First-principles data

dimerized Ge(100)-(2×1), θ(H) = 1 ML, one H on every dimer atom, reaction Ge-H* + BCl3 → Ge-Cl* + BHCl2 (ligand's swap with surface hydrogen), surface cell area 1.28 nm² by transition-state theory on r2SCAN+rVV10 (remark: not checked against measurements) => log10 of the rate of crossing the barrier in s⁻¹ (from the gas at 1 Torr, per free site, 100 °C) -2.1, log10 of the rate of crossing the barrier in s⁻¹ (from the gas at 1 Torr, per free site, 200 °C) -1.3, log10 of the rate of crossing the barrier in s⁻¹ (from the gas at 1 Torr, per free site, 300 °C) -0.8, log10 of the rate of crossing the barrier in s⁻¹ (from the gas at 1 Torr, per free site, 400 °C) -0.4, log10 of the rate constant of crossing the barrier in s⁻¹ (from the adsorbed state, 100 °C) 5.9, log10 of the rate constant of crossing the barrier in s⁻¹ (from the adsorbed state, 200 °C) 7.3
(101) surface of α-cristobalite SiO2 with 4.9 Q³ silanols per nm², reaction O-H* + AlH3(NMe3) → O-AlH2(NMe3)* + H2 (first ligand exchange), 1.63 nm² surface cell by transition-state theory on HSE06-D3(BJ)//r2SCAN+rVV10 with a CCSD(T) cluster correction (remark: r2SCAN+rVV10 missed its lab check on barriers; this method's largest rise lies between other states) => log10 of the rate of crossing the barrier in s⁻¹ (from the gas at 1 Torr, per free site, 100 °C) 3.7, log10 of the rate of crossing the barrier in s⁻¹ (from the gas at 1 Torr, per free site, 200 °C) 2.9, log10 of the rate of crossing the barrier in s⁻¹ (from the gas at 1 Torr, per free site, 300 °C) 2.4, log10 of the rate of crossing the barrier in s⁻¹ (from the gas at 1 Torr, per free site, 400 °C) 2.1, log10 of the rate constant of crossing the barrier in s⁻¹ (from the adsorbed state, 100 °C) 6.0, log10 of the rate constant of crossing the barrier in s⁻¹ (from the adsorbed state, 200 °C) 7.3